Formula & System & Functional & Remark & Site-averaged O 1s binding energy shift ΔE$_B$ without final-state effects for the 7 atoms with a first coordination shell of 2 Ga and 1 Zn, relative to the overall O average [eV] & Site-averaged O 1s binding energy shift ΔE$_B$ without final-state effects for the 6 atoms with a first coordination shell of 1 Ga and 2 Zn, relative to the overall O average [eV] & Site-averaged O 1s binding energy shift ΔE$_B$ without final-state effects for the 7 atoms with a first coordination shell of 1 Ga and 3 Zn, relative to the overall O average [eV] & Site-averaged O 1s binding energy shift ΔE$_B$ without final-state effects for the 10 atoms with a first coordination shell of 2 In and 1 Ga, relative to the overall O average [eV] & Average initial-state O 1s binding energy shift of the 9 atoms coordinated by 2 In, 1 Ga and 1 Zn relative to the overall O average [eV] & Site-averaged O 1s binding energy shift ΔE$_B$ without final-state effects for the 4 atoms with a first coordination shell of 2 In and 1 Zn, relative to the overall O average [eV] \\
\hline
amorphous InGaZnO$_4$ with a low mass density of 5.53 g cm⁻³ & 96 O atoms, pristine structure from quench run 5 & r2SCAN meta-GGA & not checked against measurements; a learned potential made the glass & 0.15 & 0.10 & -0.13 & -0.06 & 0.31 & -0.45 \\